## Li2SrPbSb2 (space group P-3m1)
DFT (PBEsol) results
formation energy per atom: -0.7 eV/atom

## Hg3NI3 (space group Pm, No. 6)
HSE06 hybrid DFT results
formation energy per atom: 0.1 eV/atom